Calculated properties

hexagonal NbAuAl in #194 by MACE-MPA-0 (machine-learned potential) => C44 64.07 GPa, νH 0.339, polycrystalline P-wave velocity 4.592 km/s, transverse wave speed cT in a polycrystalline solid 2.265 km/s, Debye temperature from elastic constants 295.6 K